DFT results

* single W adatom on the Cu_0.75Ni_0.25 top layer of Cu(111): RPBE (remark: not checked against measurements; the added element's arrangement is assumed) lowest hopping diffusion barrier 0.706 eV, activation energy for adatom exchange with a surface atom 0.770 eV